Simulation summary

GGA-PBEsol run on InNb3N4 (space group Pm-3m) finished: compression modulus = 277 GPa